Computed values

Al₂W₃Ti₃C₄ (P3m1, No. 156) | HSE06 hybrid DFT | compression modulus: 223 GPa
In₄PAsSb₂ (I-42m, No. 121), Sn-on-In substitution, 1 in 16 | DFT (PBEsol) (remark: doubtful) | total spin moment ms of the cell: 0.248 μ_B | maximum local spin moment: 0.029 μ_B
NbLiO₂ (P6₃/mmc, No. 194), Ir-on-Li substitution, 25% Ir | r2SCAN meta-GGA | mean distance between the dopant and its 6 nearest neighbours: 2.889 Å | change in average atomic volume: 12.60 %
ordered Mg₀.₇₅Zn₀.₂₅O(100) (Imm2, No. 44), 5.2 Å film | HSE06 hybrid DFT | ionization energy: 6.07 eV
CrB-type GaLa(100), 8.9 Å film | PET-MAD-S 1.6 (machine-learned potential) | surface energy: 1.07 J m-2
In₂PdPt₂Zr₃Mg (Amm2, No. 38) | DFT (PBEsol) (remark: without LO-TO splitting) | highest-frequency Γ mode without LO–TO splitting: 320 cm^-1
Pd₂Mg₄Sr (P4₂/mnm, No. 136), neutral Mg antisite on the Pd site, 28-atom cell | r2SCAN meta-GGA | mean outward NN displacement Δr around the defect: 0.174 Å | largest host-atom relaxation distance: 0.195 Å
Hf₃ScN₄ (Pm-3m, No. 221) | r2SCAN meta-GGA | length of lattice vector a: 4.505 Å | crystallographic density Dx: 11.56 g/cm^3 | mean nearest-neighbour (NN) spacing: 2.253 Å | mean interatomic distance between hafnium and its 6 nearest neighbouring atoms: 2.253 Å
PtFeSc₂(110) (P4/mmm, No. 123), 4.5 Å film | PBEsol+DMFT | maximum PM-phase persistent d-shell moment: 0.505 μ_B | largest instantaneous d-electron local moment: 1.829 μ_B | quasi-particle mass in units of the bare band mass: 1.286
SrZn2 (P63/mmc), (11-20) surface, 8.7 Å film | r2SCAN meta-GGA | density of states within about 0.2 eV of the Fermi energy: 0.580 states/eV per atom
open-framework Si (Si24) (Cmcm, No. 63), Rh substitutional (site 3 of 3), 1 in 36 | r2SCAN meta-GGA | total spin moment ms of the cell: 1 μ_B | maximum local spin moment: 0.125 μ_B
Al₄PAsSb₂(11-20) (P3m1, No. 156), 6.2 Å film | HSE06 hybrid DFT | surface energy: 0.61 J m-2
Ga₃Y₂LaN₆ (C2, No. 5) | DFT (PBEsol) | mixing energy relative to LaGaN₂ and YGaN₂ in the P3121 structure: -4.165 meV/atom
In₇P₃As₄ (R3m, No. 160), neutral In vacancy (site 4 of 7), 42-atom cell | HSE06 hybrid DFT (remark: doubtful: a hybrid seldom loses a moment, so this one has probably kept a false state from its start) | calculated energy gap between occupied and unoccupied states: 0.000 eV | total spin moment ms of the cell: 0.000 μ_B | maximum local spin moment: 0.432 μ_B
InCu₂Ag₂(10-11) (R-3m, No. 166), 10.0 Å film | HSE12s | calculated energy band gap: 0.00 eV
BeHg3TeS3 (R3m) | DFT (PBEsol) | average electron effective mass: 0.07 m_0
CrPt5 (P4/mmm), (110) surface, 3.8 Å film | DFT-LDA (remark: doubtful: it includes the strain energy of another functional's geometry) | surface energy: 2.90 J m-2
AgNiCo₈ (P3m1, No. 156) | r²SCAN+rVV10 | density of states within about 0.4 eV of the Fermi energy: 0.678 states/eV per atom | spin polarization around the Fermi energy: -61.34 % | maximum local spin moment: 1.929 μ_B
Ga₂In₂P₃As (Amm2, No. 38) | TASK | calculated widest DOS gap near the Fermi level EF: 1.652 eV | calculated energy gap between occupied and unoccupied states: 1.652 eV
Ni₂Mo(10-11) (P6/mmm, No. 191), 10.2 Å film | DFT (PBEsol) | WF: 4.88 eV
tetragonal perovskite TiPbO₃, Si-on-Pb substitution, 1 in 8 | r²SCAN0 (remark: doubtful) | calculated widest DOS gap near the Fermi level EF: 2.442 eV
Cu₄Zr₃Sc(110) (P4/mmm, No. 123), 4.5 Å film | DFT (PBEsol) | surface energy: 1.67 J m-2
SnGe3 (P-1), Pb substituting for Sn (next to 2 Ge and 2 Sn), 1 in 8 | r2SCAN meta-GGA | ΔE_sub: 0.44 eV
fluorite CeO₂(111), 6.2 Å film | MACE-MPA-0 (machine-learned potential) | surface energy: 0.56 J m-2 [lab value: CeO2 (Fm-3m): mean surface energy 1.16 J/m² (surface enthalpy, anhydrous surface, averaged over facets, calorimetry on nanoparticles)]